Computed values

* Ta-Co-Ga compound TaCo3Ga2 in P-3m1, start: r²SCAN: G0W0 from r²SCAN lifetime of electrons at 2 eV by G0W0 10.5 fs, inelastic mean free path of electrons at 2 eV by G0W0 2.8 nm, lifetime of holes at 2 eV by G0W0 6.2 fs, inelastic mean free path of holes at 2 eV by G0W0 1.0 nm, inelastic mean free path of electrons at 5 eV by G0W0 1.4 nm, ratio of majority to minority electrons' paths at 2 eV by G0W0 1.4